BaAu8Cu4 (space group C2/m) was studied in PBEsol, where its lattice constant a equals 10.53 Å, its lattice constant b equals 9.114 Å and its lattice constant c equals 5.286 Å.

A Cl_C center in AgBC4N4 (space group P-43m) (3.57% Cl-doped) was studied in LDA, where its theoretical widest gap near the Fermi level equals 1.120 eV and its theoretical gap between filled and empty levels equals 1.120 eV.

Within HSE06+D3(BJ), a S_Se (q = 0) center (site 6 of 6) in Mo3S4Se6W2 (space group Cm) (30-site supercell, all Δμ = 0 relative to the elemental phases) (remark: doubtful: it includes the strain energy of another functional's geometry) is found to have a formation energy of -0.39 eV.

RbMgMnCl6 (rubidium magnesium manganese chloride) (space group C2) was studied in PBEsol, where its volume equals 28.1 Å³/atom.

A H_i (q = 0) center in CaNbO7Si2 (space group C2) (33 atoms per supercell) was studied in HISS, where its density of states within about 0.4 eV of the Fermi level equals 0.247 states/eV per atom.

A N_O center (4-fold site) in Ag2GeIn2O6 (space group C2/m) (1-in-18 replacement) was studied in PBEsol, where its substitution energy equals 3.94 eV.

Within HSE06, a Bi_Ge center (site 8 of 12) in ordered Sn0.125Ge0.75Si0.125 (space group P3m1) (1-in-36 replacement) is found to have a theoretical gap between filled and empty levels of 0.000 eV.

Li substituting for Cu (site 1 of 2) in Cu6InGa (space group P-6m2) (1 in 36) was studied in HISS, where its density of states within about 0.4 eV of the Fermi level equals 0.226 states/eV per atom.

Within MACE-MPA-0 (machine-learned potential), a Sb_Se center (next to 3 Zr) in PtSe2Te2Zr (space group P3m1) (1-in-8 replacement) (remark: doubtful: it includes the strain energy of another functional's geometry) is found to have a substitution energy of 1.97 eV.

intermetallic Sr2Ag3GaAl4 (space group P-4m2) was studied in r²SCAN+SOC, where its density of states within about 0.4 eV of the Fermi level equals 0.427 states/eV per atom.

A v_K (q = 0) center in KLi6TaO6 (potassium lithium tantalum oxide) (space group R-3m) (56-site supercell, all Δμ = 0 relative to the elemental phases) was studied in PBEsol, where its formation energy equals 3.16 eV.

Within BEEF-vdW, a v_Pt (q = 0) center in a sheet of Pt3NiO8 (platinum nickel oxide) (36 atoms per supercell) is found to have an electron affinity of 7.53 eV.

the Ge2Si2Y3 (001) surface (space group C2/m) (20.0 Å thick) was studied in HSE06, where its theoretical band gap equals 0.00 eV.

A La_Sc (q = 0) center (next to 12 Al, 3 La and 1 Sc) in intermetallic LaSc3Al8 (space group P3m1) (36 atoms per supercell) was studied in PBEsol, where its density of states within about 0.4 eV of the Fermi level equals 0.573 states/eV per atom.

Within PBEsol, WMn2Ga (space group P4/mmm) is found to have an elastic constant C12 of 165.9 GPa, an elastic constant C13 of 166.9 GPa, an elastic constant C33 of 379.3 GPa, an elastic constant C44 of 118.8 GPa, a largest spin moment on one atom of 0.368 μB and a Poisson's ratio (Hill average) of 0.286.

Within PBEsol, a v_Sr (q = 0) center in Ca2O6SrTe (space group R-3) (40 atoms per supercell) is found to have a net spin moment of the cell of 2 μB and a largest spin moment on one atom of 0.263 μB.